Task: estimate the rev-vdW-DF2 result for the band of the bend of OH bonded to Si (mixed with the Si-O stretch of OH bonded to Si; one mode per cell) at the reacting site after the step O-H* + (O)2Hf(NEtMe)2* → (O)3Hf(NEtMe)* + HNEtMe (earlier: Hf(NEtMe)4 binds at O-H and loses NEtMe as HNEtMe, then the grafted group loses NEtMe as HNEtMe to another O-H) on a-SiO$_2$ surface at a coverage of 4.1 OH/nm² (computational cell 1.5 nm² in area) (remark: such values missed their lab check in r2SCAN+rVV10; one small patch, and a learned potential made the glass; the product may have lower forms).
Answer: harmonic normal-mode frequency 902 1/cm

Q: What does DLPNO-CCSD(T)/CBS//B3LYP-D4 plus ωB97M-V/SMD solvation give for aqueous-phase scission of the silicon–germanium bond in SiH$_2$(GeH$_3$)-GeH$_3$ (a molecular model for SiGe) by the HF$_2$⁻ ion (without additional explicit water molecules, etchant 1 mol L⁻¹, associative route) (remark: this method missed its lab check; with so few waters the separated reactants lie too high, so the etchant seems too reactive)?
A: The free energy of the product complex with respect to the isolated reactants at 25 °C is -59.1 kJ mol⁻¹.

Task: estimate the r2SCAN molecular dynamics result for the recoil ejection of HfCl from the surface of hydroxylated monoclinic HfO2(001), with 7.6 bridging OH per nm², then modified (OH replaced by Cl: 1.9 per nm²) (HfCl given 20.37 eV along the outward surface normal as one unit, bound by 5 Hf-O bonds, Hf 2.25 Å beneath the top atom, 1.06 nm² cell, T = 0 K, one MD run, leaving fragment counted as the kicked atoms and any ligands that stayed on them, without those that detached) (remark: may be off, as the trajectory didn't conserve energy well).
Answer: Δz of the departing fragment at 13.3 fs 0.56 angstrom, Δz of the departing fragment at 25.3 fs 1.02 angstrom, Δz of the departing fragment at 40.3 fs 1.54 angstrom, Δz of the departing fragment at 56.8 fs 2.04 angstrom, Δz of the departing fragment at 74.8 fs 2.52 angstrom and Δz of the departing fragment at 95.8 fs 3.02 angstrom

Q: What does HISS give for a Si vacancy near the interface of SiO2 on Si0.75Ge0.25(001) strained to Si (5.0 Å into the Si0.75Ge0.25 from interface 1, at a site bonded to 1 Ge + 3 Si) (remark: one site in one model; a nearby site is lower; a lower state of another sort isn't counted; not converged with the cell's size; the same calculation in HSE06 missed its lab check)?
A: The (+1/0) charge transition level above the VBM of Si$_{0.75}$Ge$_{0.25}$ is 0.41 eV and the (0/-1) charge transition level above the VBM of Si$_{0.75}$Ge$_{0.25}$ is 0.36 eV.

Q: What does r2SCAN-D4//ωB97X-D3(BJ) give for the product complex of the gas-phase protolysis TaCp(CO)4 + HI → TaI(CO)4 + CpH (singlet state) (remark: not checked against measurements)?
A: The enthalpy relative to the separated reactants at 298 K is 9.4 kJ mol⁻¹.

Task: estimate the r2SCAN result for a Zn atom (bonded to 4 O at 1.93 to 2.05 Å) in amorphous indium-zinc oxide (1:1 In:Zn) (non-defective cell, melt-quench realization 6) (remark: such values missed their lab check; a learned potential made the glass).
Answer: ⁶⁷Zn quadrupole coupling C_Q (eQV_zz/h) 17.5 MHz and electric field gradient asymmetry parameter 0.64

Task: estimate the r2SCAN result for a Zn atom (neighbours O at 2.05, 2.10, 2.12 and 2.14 Å; H at 1.74 Å; nearest metal Ga at 2.87 Å; 1.74 Å from the defect) at interstitial H (charge -1; as H on metal; nearest metals Zn at 1.7 Å, Zn at 2.0 Å, In at 2.4 Å, In at 2.8 Å and Ga at 3.6 Å) in amorphous In-Ga-Zn oxide (In:Ga:Zn = 2:3:1) (remark: such values missed their lab check; a learned potential made the glass; usually not the lowest form at this charge; includes a lasting rearrangement of the glass).
Answer: ⁶⁷Zn quadrupole coupling C_Q (eQV_zz/h) 12.8 MHz and electric field gradient asymmetry parameter 0.59

Task: estimate the r2SCAN result for Ru diffusion along the Σ5 (310)[001] symmetric tilt grain boundary in fcc Cu (remark: this method missed its lab check).
Answer: energy of the segregated solute minus that at its most stable site in bulk Cu -0.28 eV

Task: estimate the DD-PBE0 on HSE06 geometries result for C on O's site next to Y on Zr's site in HfZrO4 [Pc] (polar orthorhombic phase, Hf and Zr in alternate (001) planes, charge 0, spin 1/2, on the O site with 2 Hf and 1 Zr at a mean 2.11 Å, about C1 symmetry, nucleus: Hf with 6 O at 2.05 to 2.24 Å and 1 C at 2.17 Å, 2.17 Å from the atom with the most spin) (remark: this charge is never the stable one; the isotropic part lacks core polarization).
Answer: isotropic component of the ¹⁷⁷Hf hyperfine tensor -13.8 MHz and dipolar ¹⁷⁷Hf hyperfine coupling constant T (A∥ = a$_{iso}$ + 2T) -0.60 MHz

Task: estimate the harmonic transition-state theory on RPBE//rev-vdW-DF2 result for the reaction Al(CH3)3* → Al(CH3)2* + CH3* on Al-terminated RuAl(100) precovered with 2.5 Me-amd per nm² (1.61 nm² cell, Me-amd: N,N'-dimethylacetamidinate) (remark: the layer rearranges into a higher form than its reference, and a lower one may exist; the reactant is unbound in this method, so this means little).
Answer: log10(k$_f$/s⁻¹) at 200 °C 4.0, log10(k$_f$/s⁻¹) at 300 °C 5.6 and log10(k$_f$/s⁻¹) at 400 °C 6.7

Task: estimate the r2SCAN ΔSCF on HSE06 geometries result for a Hf atom (bonded to 8 O at 2.10 to 2.42 Å; 4.6 Å from the defect's centre; 2.0 Å into the amorphous HfO2 from the interface) at interstitial O (charge +2; 5.4 Å into the amorphous HfO2 from the interface) in a stack of HfO$_2$ on SiO$_2$ (both amorphous) (remark: atoms' shifts narrowly missed their lab check; one small model of the interface; includes a wider rearrangement of the stack; the frozen core made Hf's shifts 21% too large in test molecules).
Answer: Hf 4f CLS vs. the same atom with the defect absent 0.12 eV

Q: What does HSE06 give for an H-decorated V_Si near the HfSiO$_4$/Si(001) interface (3.1 Å deep in Si, interface 1, top HfSiO$_4$/Si(001) interface) (remark: one site in one model; includes a wider rearrangement of the stack; the defect moves or rebonds away from this site; not checked against measurements)?
A: The energy gained on trapping H from an interstitial site 7.9 Å deep in the Si with E$_F$ at Si midgap is 1.06 eV and the E$_b$ (relative to H_i at 7.9 Å depth in Si, E$_F$ = E$_C$ of Si, positive if bound) is 1.30 eV.